Calculated properties

## ScMnSi, (100) film, slab thickness of about 8 Å, indexed in the ordered cell, Mn atoms nearest the surface replaced with Cr
HSE06 results
calculated E_gap: 0.0 eV

## YCuPbS3 (Pnma), tin dopant on a lead site (Sn_Pb), 1/8 substitution
PBEsol results
ΔE_sub: 0.3 eV

## La7RuPt4 (Cm), neutral missing lanthanum atom (V_La) (site 1 of 7), 36-atom host supercell, chemical potentials taken from the elemental phases
r²SCAN+D3(BJ) results
ΔEf: 2.4 eV

## ScHfZr2 (Pnma), titanium dopant on a zirconium site (Ti_Zr) (site 2 of 2), 1/16 substitution
PBEsol results
electronic density of states near the Fermi level (within about 0.4 eV): 1.036 states/eV per atom

## Rb2SiAs2 (Ibam), neutral silicon interstitial (Si_i), cell size N_atoms = 30
HSE06 results
maximum displacement of a host atom from its unrelaxed position: 1.151 angstrom

## CaAgCuSi2 (I-4m2), (100) slab, 6.2 Å thick film
AM05 results
electronic density of states near the Fermi level (within about 0.2 eV): 0.344 states/eV per atom

## Hf2ZnAl3 (R-3m)
PBEsol results
calculated E_gap: 0.0 eV

## ZrPdIn2 (P4/mmm), (110) slab, 9.1 Å thick film
r2SCAN results
electronic density of states near the Fermi level (within about 0.2 eV): 0.577 states/eV per atom

## AlPS3Se (P1), Br substituting for S (site 2 of 3), 1 in 18
r²SCAN+D3(BJ)-ATM results
total spin moment per cell: 1 μ_B
maximum spin magnetic moment on a single atom: 0.252 μ_B

## Ga4Al3P7 (R3), germanium dopant on a phosphorus site (Ge_P) (site 3 of 3), 1/21 substitution
r2SCAN results
calculated width of the largest electronic gap close to EF: 1.705 eV
calculated E_LUMO − E_HOMO: 0.000 eV

## Ba2Rh (P-3m1), neutral missing barium atom (V_Ba) (site 1 of 3), supercell size: 36 atoms, chemical potential limit: Ba-rich
HSE06 results
remark: doubtful: it includes the strain energy of another functional's geometry
ΔEf: 2.6 eV

## MnFe3 (P63/mmc)
PBEsol results
remark: doubtful
softest optical mode frequency at q = 0 (negative if unstable): 165.1 cm⁻¹

## MgZn2Se2Te (P3m1), bismuth dopant on a selenium site (Bi_Se) (site 4 of 4), 1/12 substitution
SOGGA results
remark: doubtful
calculated width of the largest electronic gap close to EF: 0.477 eV

## Sr2SnF8 (C2/m), niobium dopant on a tin site (Nb_Sn), 1/4 substitution
r²SCAN+rVV10 results
remark: doubtful: it includes the strain energy of another functional's geometry
ΔE_sub: -2.5 eV

## MgScPt (Pnma), (001) slab, 16.5 Å thick film
v2-sregTM results
electronic density of states near the Fermi level (within about 0.2 eV): 0.635 states/eV per atom

## Ge2Bi2Te5 (P1)
PBEsol results
lattice parameter along the a axis: 7.450 angstrom
unit-cell edge length b: 7.460 angstrom
lattice parameter c: 11.31 angstrom

## SrTiPd6 (P4/mmm)
PBEsol results
electronic density of states near the Fermi level (within about 0.4 eV): 0.631 states/eV per atom

## CaAu3Zn3, (0001) film, about 10 Å thick (on the ordered crystal's own axes), with La for the outermost Ca
PBEsol results
mean distance to the closest neighbouring atom: 2.614 angstrom
geometric thickness (center to center of the outermost atoms): 9.126 angstrom
substituent–host NN distance in the slab: 2.951 angstrom

## AuAlS2 (C2/c)
PET-MAD-S 1.6 (machine-learned potential) results
bulk elastic modulus: 84 GPa

## Cu2ZnBr4 (P-42m), cadmium dopant on a copper site (Cd_Cu), 1/8 substitution
PBEsol results
total spin moment per cell: 0.924 μ_B
maximum spin magnetic moment on a single atom: 0.234 μ_B

## SrVO3 (P21/m), Bi substituting for V, 1 in 6
r²SCAN+D3(BJ) results
calculated width of the largest electronic gap close to EF: 0.788 eV
calculated E_LUMO − E_HOMO: 0.421 eV

## NiAs-type SnCu, gallium dopant on a tin site (Ga_Sn), 1/16 substitution
HSE06 results
electronic density of states near the Fermi level (within about 0.4 eV): 0.248 states/eV per atom

## Ta2W3C5 (Cm), Mo substituting for W (site 2 of 2), 1 in 9
HSE06 results
electronic density of states near the Fermi level (within about 0.4 eV): 0.400 states/eV per atom

## VTa3NbC5 (R3m), neutral Ta vacancy (site 2 of 3), 40-atom cell
N12 results
electronic density of states near the Fermi level (within about 0.4 eV): 0.344 states/eV per atom